When tetragonal Sc$_4$CNO$_2$ [I4/mmm, No. 139] is calculated with SevenNet-0 (machine-learned potential), the incompressibility is 182 GPa.

When a (100) slab of monoclinic Hf$_2$Nb$_3$C$_2$N$_3$ [C2/m, No. 12] (d$_{slab}$ = 18.4 Å) is calculated with MVS, the density of electronic states g(E) within roughly 0.2 eV on either side of the Fermi level is 0.385 states/eV per atom.

When a (0001) slab of hexagonal hafnium germanide (HfGe$_2$) [P6$_2$22, No. 180] (d$_{slab}$ = 11.6 Å) is calculated with LDA (remark: doubtful: it includes the strain energy of another functional's geometry), the γ$_{surf}$ is 1.86 J m-2.

When tetragonal cobalt aluminum silicide (Co$_3$Al$_2$Si) [P4/mmm, No. 123] is calculated with r2SCAN, the total magnetic moment per atom is 0.23 Bohr magnetons per atom.